1. scandium platinum aluminum silicide Sc2Pt4AlSi3 (P-4m2, tetragonal), Si-site Sb (8-fold site), 1 in 12: MS1 density of states N(E) averaged over approximately EF ± 0.4 eV 0.489 states/eV per atom